Calculated properties

Calculations on RhSeCl [#12] with r²SCAN+rVV10 yield a conduction-band density of states effective mass of 1.36 m₀, a minimum directional electron effective mass of 0.39 m₀, a heaviest principal electron mass of 1.27 m₀, a vertical energy gap from the conduction band edge to the next band up of 0.60 eV, a hole density-of-states effective mass of 2.54 m₀ and a minimum eigenvalue of the hole effective-mass tensor of 0.75 m₀.
Calculations on Hg2Br [#12] with r²SCAN+D4 yield a conduction-band density of states effective mass of 0.49 m₀, a closest approach in energy of the next band to the lowest conduction band in the vicinity of the CBM of 2.04 eV, a minimum directional electron effective mass of 0.06 m₀, a heaviest principal electron mass of 1.56 m₀, a vertical energy gap from the conduction band edge to the next band up of 2.15 eV and a hole density-of-states effective mass of 0.70 m₀.
With DFT-r2SCAN, we obtain for LiCaN [P42/mmc] a conduction-band density of states effective mass of 0.31 m₀, a minimum directional electron effective mass of 0.24 m₀, a heaviest principal electron mass of 0.37 m₀, a vertical energy gap from the conduction band edge to the next band up of 1.27 eV, a hole density-of-states effective mass of 0.95 m₀ and a minimum eigenvalue of the hole effective-mass tensor of 0.88 m₀.
With DFT-r2SCAN, we obtain for LiHf2N3 [#64] a conduction-band density of states effective mass of 0.432 m₀, a minimum directional electron effective mass of 0.172 m₀, a heaviest principal electron mass of 2.597 m₀, a vertical energy gap from the conduction band edge to the next band up of 2.22 eV, a hole density-of-states effective mass of 0.87 m₀ and a minimum eigenvalue of the hole effective-mass tensor of 0.444 m₀.
With r²SCAN+D4, we obtain for iodine bromide (IBr) [#63] a conduction-band density of states effective mass of 2.75 m₀, a closest approach in energy of the next band to the lowest conduction band in the vicinity of the CBM of 0.06 eV, a minimum directional electron effective mass of 0.97 m₀, a heaviest principal electron mass of 4.99 m₀, a vertical energy gap from the conduction band edge to the next band up of 1.15 eV and a hole density-of-states effective mass of 3.62 m₀.
With DFT-r2SCAN, we obtain for CaSnS2 [I41/amd] a conduction-band density of states effective mass of 0.81 m₀, a minimum directional electron effective mass of 0.17 m₀, a heaviest principal electron mass of 1.20 m₀, a vertical energy gap from the conduction band edge to the next band up of 0.00 eV, a hole density-of-states effective mass of 1.09 m₀ and a minimum eigenvalue of the hole effective-mass tensor of 0.10 m₀.
With r²SCAN+D4, we obtain for CuHgSBr [#51] a conduction-band density of states effective mass of 0.32 m₀, a closest approach in energy of the next band to the lowest conduction band in the vicinity of the CBM of 0.64 eV, a minimum directional electron effective mass of 0.25 m₀, a heaviest principal electron mass of 0.47 m₀, a vertical energy gap from the conduction band edge to the next band up of 0.78 eV and a hole density-of-states effective mass of 3.28 m₀.
Calculations on BaGaSbO [#186] with DFT-r2SCAN yield a conduction-band density of states effective mass of 0.26 m₀, a minimum directional electron effective mass of 0.08 m₀, a heaviest principal electron mass of 3.95 m₀, a vertical energy gap from the conduction band edge to the next band up of 0.09 eV, a hole density-of-states effective mass of 1.17 m₀ and a minimum eigenvalue of the hole effective-mass tensor of 0.34 m₀.
Calculations on HgAl2O4 [Fd-3m] with DFT-r2SCAN yield a conduction-band density of states effective mass of 0.26 m₀, a minimum directional electron effective mass of 0.27 m₀, a heaviest principal electron mass of 0.27 m₀, a vertical energy gap from the conduction band edge to the next band up of 3.00 eV, a hole density-of-states effective mass of 5.46 m₀ and a minimum eigenvalue of the hole effective-mass tensor of 1.16 m₀.
Calculations on BiI2Br [#62] with r²SCAN+D4 yield a conduction-band density of states effective mass of 1.20 m₀, a closest approach in energy of the next band to the lowest conduction band in the vicinity of the CBM of 0.00 eV, a minimum directional electron effective mass of 0.25 m₀, a heaviest principal electron mass of 2.06 m₀, a vertical energy gap from the conduction band edge to the next band up of 0.08 eV and a hole density-of-states effective mass of 3.79 m₀.
Calculations on HfSeS2 [#11] with r²SCAN+D4 yield a conduction-band density of states effective mass of 1.04 m₀, a closest approach in energy of the next band to the lowest conduction band in the vicinity of the CBM of 0.19 eV, a minimum directional electron effective mass of 0.13 m₀, a heaviest principal electron mass of 5.42 m₀, a vertical energy gap from the conduction band edge to the next band up of 0.25 eV and a hole density-of-states effective mass of 1.58 m₀.
With r²SCAN+rVV10, we obtain for KBaP [#216] a conduction-band density of states effective mass of 0.92 m₀, a minimum directional electron effective mass of 0.81 m₀, a heaviest principal electron mass of 0.81 m₀, a vertical energy gap from the conduction band edge to the next band up of 1.35 eV, a hole density-of-states effective mass of 9.24 m₀ and a minimum eigenvalue of the hole effective-mass tensor of 1.71 m₀.
With DFT-r2SCAN, we obtain for Mg2GeO4 [Imma] a conduction-band density of states effective mass of 0.34 m₀, a minimum directional electron effective mass of 0.31 m₀, a heaviest principal electron mass of 0.37 m₀, a vertical energy gap from the conduction band edge to the next band up of 1.64 eV, a hole density-of-states effective mass of 7.49 m₀ and a minimum eigenvalue of the hole effective-mass tensor of 1.92 m₀.
With DFT-r2SCAN, we obtain for Zn3BeTe4 [#121] a conduction-band density of states effective mass of 0.409 m₀, a minimum directional electron effective mass of 0.22 m₀, a heaviest principal electron mass of 0.23 m₀, a vertical energy gap from the conduction band edge to the next band up of 0.26 eV, a hole density-of-states effective mass of 1.233 m₀ and a minimum eigenvalue of the hole effective-mass tensor of 0.493 m₀.
Calculations on Sr2CaMgSn2 [P-4m2] with r²SCAN+rVV10 yield a conduction-band density of states effective mass of 1.37 m₀, a minimum directional electron effective mass of 0.47 m₀, a heaviest principal electron mass of 0.75 m₀, a vertical energy gap from the conduction band edge to the next band up of 0.39 eV, a hole density-of-states effective mass of 1.57 m₀ and a minimum eigenvalue of the hole effective-mass tensor of 0.28 m₀.
In the lab, TlCl (CsCl structure, Pm-3m) shows a hole mass of 0.58 m_e (along parallel, polaron mass, X point). In the lab, TlCl (Pm-3m) shows an electron mass of 0.56 m_e (polaron mass, cyclotron resonance). Calculations on thallium(I) chloride (TlCl) [#63] with r²SCAN+rVV10 yield a conduction-band density of states effective mass of 0.56 m₀, a minimum directional electron effective mass of 0.31 m₀, a heaviest principal electron mass of 0.38 m₀, a vertical energy gap from the conduction band edge to the next band up of 0.96 eV, a hole density-of-states effective mass of 0.89 m₀ and a minimum eigenvalue of the hole effective-mass tensor of 0.36 m₀.
With DFT-r2SCAN, we obtain for Si2(CN2)N2 [Aea2] a conduction-band density of states effective mass of 2.15 m₀, a minimum directional electron effective mass of 0.66 m₀, a heaviest principal electron mass of 6.97 m₀, a vertical energy gap from the conduction band edge to the next band up of 0.68 eV, a hole density-of-states effective mass of 5.37 m₀ and a minimum eigenvalue of the hole effective-mass tensor of 1.81 m₀.
With r²SCAN+rVV10, we obtain for Cu2ICl [#164] a conduction-band density of states effective mass of 0.27 m₀, a minimum directional electron effective mass of 0.27 m₀, a heaviest principal electron mass of 0.28 m₀, a vertical energy gap from the conduction band edge to the next band up of 1.48 eV, a hole density-of-states effective mass of 2.88 m₀ and a minimum eigenvalue of the hole effective-mass tensor of 0.84 m₀.
Calculations on Sb3AsO2S4 [#4] with r²SCAN+D4 yield a conduction-band density of states effective mass of 2.05 m₀, a closest approach in energy of the next band to the lowest conduction band in the vicinity of the CBM of 0.00 eV, a minimum directional electron effective mass of 0.19 m₀, a vertical energy gap from the conduction band edge to the next band up of 0.00 eV, a hole density-of-states effective mass of 1.98 m₀ and a closest approach in energy of the top valence band to the next lower band around the VBM of 0.00 eV.
Calculations on WSe4 [#8] with r²SCAN+D4 yield a conduction-band density of states effective mass of 0.69 m₀, a closest approach in energy of the next band to the lowest conduction band in the vicinity of the CBM of 0.21 eV, a minimum directional electron effective mass of 0.34 m₀, a heaviest principal electron mass of 1.15 m₀, a vertical energy gap from the conduction band edge to the next band up of 0.34 eV and a hole density-of-states effective mass of 2.27 m₀.
With DFT-r2SCAN, we obtain for SrCd2P2 [#164] a conduction-band density of states effective mass of 0.19 m₀, a minimum directional electron effective mass of 0.13 m₀, a heaviest principal electron mass of 0.51 m₀, a vertical energy gap from the conduction band edge to the next band up of 0.11 eV, a hole density-of-states effective mass of 0.81 m₀ and a minimum eigenvalue of the hole effective-mass tensor of 0.36 m₀.
With DFT-r2SCAN, we obtain for K2Mn2SbP [P4mm] a conduction-band density of states effective mass of 0.94 m₀, a minimum directional electron effective mass of 0.93 m₀, a heaviest principal electron mass of 1.14 m₀, a vertical energy gap from the conduction band edge to the next band up of 0.23 eV, a hole density-of-states effective mass of 2.38 m₀ and a minimum eigenvalue of the hole effective-mass tensor of 0.43 m₀.
Calculations on CuTe2Br [#14] with r²SCAN+rVV10 yield a conduction-band density of states effective mass of 0.78 m₀, a minimum directional electron effective mass of 0.54 m₀, a heaviest principal electron mass of 1.87 m₀, a vertical energy gap from the conduction band edge to the next band up of 0.63 eV, a hole density-of-states effective mass of 3.91 m₀ and a minimum eigenvalue of the hole effective-mass tensor of 1.18 m₀.
With r²SCAN+rVV10, we obtain for SnAs2S [#11] a conduction-band density of states effective mass of 0.51 m₀, a minimum directional electron effective mass of 0.11 m₀, a heaviest principal electron mass of 0.94 m₀, a vertical energy gap from the conduction band edge to the next band up of 0.26 eV, a hole density-of-states effective mass of 0.92 m₀ and a minimum eigenvalue of the hole effective-mass tensor of 0.41 m₀.